First-principles data

r2SCAN+rVV10 run on vacuum-separated HfO2 (001) slab containing 6 cation planes and constructed from the tetragonal structure (space group P42/nmc), indexed on a 3.6 × 3.6 × 5.2 Å cell, with 2 × (O replaced by NH) on each face per 25 Å² cell (remark: not checked against measurements) finished: ΔE_bulk of the parent phase relative to the m-phase (P21/c) = 127.8 meV per cation
ωB97M-V//ωB97X-D3(BJ) run on gas-phase dissociative ionization e⁻ + SiCl3(OPh) → SiCl2(OPh) + Cl⁺ + 2 e⁻ (remark: not checked against measurements) finished: thermodynamic threshold (T = 0 K) = 17.88 eV
optB88-vdW//rev-vdW-DF2 run on reaction Ir(MeCp)* → Ir(cyclo[C(CH2)CHCHCHCH])* + H* on Ir(211) (remark: this method puts whole depositions too far uphill) finished: ΔE_rxn (species adsorbed separately) = -0.80 eV
transition-state theory with Eckart tunneling on PW6B95-D3(BJ)//ωB97X-D3(BJ) run on the gas-phase abstraction SiH4 + H → SiH3 + H2 finished: log₁₀ of the rate coefficient in cm³ molecule⁻¹ s⁻¹ at 100 °C in the high-pressure limit = -10.9, log₁₀ of the rate coefficient in cm³ molecule⁻¹ s⁻¹ at 200 °C in the high-pressure limit = -10.7, log₁₀ of the rate coefficient in cm³ molecule⁻¹ s⁻¹ at 300 °C in the high-pressure limit = -10.5, log₁₀ of the rate coefficient in cm³ molecule⁻¹ s⁻¹ at 400 °C in the high-pressure limit = -10.3